YAuSi in P6̄m2, (112̄0) surface plane, film thickness 10.7 Å
functional: DFT-LDA
work function φ: 4.40 eV

PdAuSb₂ in P3̄m1, (101̄0) surface plane, film thickness 7.4 Å
functional: r²SCAN+SOC
work function φ: 4.82 eV

Ni₂SnAs in Pmmn, (001) surface plane, film thickness 13.0 Å
functional: mBEEF
work function φ: 4.65 eV

Mn3Co, (0001) film, about 8 Å thick, with Ni for the outermost Co
functional: HSE
work function φ: 5.03 eV

C54 TiGe₂ in Fddd, (001) surface plane, film thickness 8.7 Å
functional: DFT-LDA
work function φ: 4.29 eV

HfTi₃Bi₂P₂ in P3m1, (112̄0) surface plane, film thickness 7.3 Å
functional: GGA-PBEsol
work function φ: 4.20 eV

NbFeP in Pnma, (010) surface, 7.1 Å film
functional: r²SCAN
remark: doubtful
work function φ: 4.34 eV

Fe₂PtNi in I4̄m2, (100) surface plane, film thickness 5.5 Å
functional: GGA-PBEsol
work function φ: 4.78 eV

La₂YNi₂B₂N₃ in I4/mmm, (100) surface plane, film thickness 7.3 Å
functional: vdW-DF2
work function φ: 3.41 eV

HfTi₅Ga₆ in Immm, (001) surface plane, film thickness 17.9 Å
functional: GGA-PBEsol
work function φ: 4.06 eV

VNi2Al in P4/mmm, (110) surface, 7.5 Å film
functional: GGA-PBEsol
work function φ: 4.69 eV

Zr₄CuSe₄S₄ in F4̄3m, (001) surface plane, film thickness 15.6 Å
functional: DFT-LDA
work function φ: 4.93 eV

Ca₆Zn₅Ga in Cmmm, (010) surface plane, film thickness 15.3 Å
functional: vdW-DF
work function φ: 2.02 eV

InGa₄Al in C2/m, (110) surface plane, film thickness 11.8 Å
functional: BEEF-vdW
work function φ: 4.47 eV

TaAs in P63/mmc, (10-10) surface, 11.6 Å film
functional: SOGGA
work function φ: 4.42 eV

Ag3Cu2 in P4mm, (110) surface, 4.0 Å film
functional: GGA-PBEsol
remark: doubtful
work function φ: 4.65 eV

VW₃CN₃ in P3m1, (112̄0) surface plane, film thickness 4.3 Å
functional: r²SCAN
work function φ: 4.34 eV

ZrAu₂Al in Fm3̄m, (110) surface plane, film thickness 7.0 Å
functional: r²SCAN
work function φ: 4.31 eV

Y₃Co₂ in P3̄m1, (0001) surface plane, film thickness 11.6 Å
functional: GGA-PBEsol
work function φ: 2.58 eV

Ti₂InN MAX phase, (112̄0) surface plane, film thickness 6.1 Å
functional: GGA-PBEsol
work function φ: 3.52 eV

1T-TaTe₂ in P3̄m1, 2D form, 4 monolayers
functional: rVV10
work function φ: 4.56 eV

La3Pt2Cu4 in C2/m, (110) surface, 7.9 Å film
functional: GGA-PBEsol
work function φ: 3.32 eV

SrLa₅Ag₆, (010) surface slab, approx. thickness: 8 Å, orientation: {110} (parent cubic basis), substitution: Au for outermost Ag
functional: DFT-LDA
work function φ: 3.19 eV

Sr₂CuSi in R3m, (112̄0) surface plane, film thickness 6.2 Å
functional: r²SCAN
work function φ: 2.81 eV

ordered W₀.₁Mo₀.₉ in P4/mmm, (110) surface plane, film thickness 8.9 Å
functional: HSE
work function φ: 4.68 eV

PuB12 in Fm-3m, (001) surface, 7.4 Å film
functional: PBEsol+SOC
work function φ: 5.15 eV

β-MoGe2 in I4/mmm, (100) surface, 9.9 Å film
functional: SCAN+rVV10
work function φ: 4.78 eV

LaZn2In in Pmma, (001) surface, 23.0 Å film
functional: r²SCAN
work function φ: 3.48 eV

RuPt₂ in I4/mmm, (001) surface plane, film thickness 11.7 Å
functional: rev-vdW-DF2
work function φ: 5.75 eV

Pt2Pd7 in P-31m, (11-20) surface, 9.5 Å film
functional: HSE
work function φ: 5.11 eV

Ag₃Al₅ in Cm, (010) surface plane, film thickness 5.8 Å
functional: r²SCAN
work function φ: 4.25 eV

Hf₂ZrIrAu₂Al₃ in Amm2, (010) surface plane, film thickness 17.5 Å
functional: r²SCAN
work function φ: 3.67 eV